DFT results

When CuHgI₃ (space group C222₁) is calculated with r2SCAN+rVV10, the crystal density is 6.23 g/cm^3 and the atomization energy per atom is 2.12 eV atom⁻¹.
When NaCaFe₄P₄ (space group Cmmm) is calculated with r2SCAN+rVV10, the volume per atom is 14.2 Å³/atom.
When CrAl₄ (space group I4/m) is calculated with r2SCAN, the net magnetization is 0.00 Bohr magnetons per atom.
When ScCo₂Ge₂ (space group I4/mmm) is calculated with r2SCAN, the crystal density is 7.05 g/cm^3, the atomization energy per atom is 4.70 eV atom⁻¹ and the DOS at EF is 0.44 per eV per atom.
We ran r2SCAN on KLuO₂ (space group R-3m) and found that its crystal density is 6.72 g/cm^3, its ΔE vs. competing phases is -166 meV per atom and its atomization energy per atom is 5.73 eV atom⁻¹.
When rubidium hexafluorozirconate (space group P-3m1) is calculated with r2SCAN, the shear modulus G is 15 GPa and the elastic modulus (E) is 38 GPa.
We ran r2SCAN on LaCo3Ge2 (space group P6/mmm) and found that its ΔEf is -0.29 eV atom⁻¹.
We ran PBE against the same mixture on BaBeSi (space group P6₃/mmc) (compare: mixture) and found that its PBE energy relative to the mixture of competing phases is 134 meV per atom.
When Zr₆CdZn (space group P4/mmm) is calculated with PBEsol, the crystal density is 7.16 g/cm^3 and the DOS at EF is 1.06 per eV per atom.
When CsHgSe (space group Cm) is calculated with HSEsol, the net magnetization is 0.00 Bohr magnetons per atom.
We ran r2SCAN+rVV10, quasi-harmonic to first order on Ba(OH)₂·H₂O (space group Pm) and found that its r2SCAN-calculated average linear thermal expansivity at T = 300 K is 27.5 ppm/°C and its average Grüneisen parameter at 300 K (r2SCAN) is 1.48.
We ran r2SCAN+U on tavorite lithium cobalt fluorosulfate and found that its volume change upon lithium uptake relative to the lithium-free structure is 7.0 %, its average voltage for full Li extraction is 4.84 V, its average Li binding energy is 4.84 eV atom⁻¹, its decomposition energy after full lithium extraction (negative if stable) is 34 meV per atom and its hull distance of the fully Li-depleted structure is 34 meV per atom.
When K₂PdI₆ (space group Fm-3m) is calculated with r2SCAN+rVV10, the net magnetization is 0.00 Bohr magnetons per atom.
When P₂TeO₇ (space group Cc) is calculated with r2SCAN, the ΔEf is -1.89 eV atom⁻¹. When P2TeO7 (phase not stated) is measured, the formation enthalpy is -1925.9 kJ/mol (298 K).
When ZnGaSbTe (space group Cm) is calculated with r2SCAN+rVV10, the volume per atom is 28.3 Å³/atom.
We ran r2SCAN on ZnCoS₂ (space group I-42d) and found that its ΔEf is -0.73 eV atom⁻¹.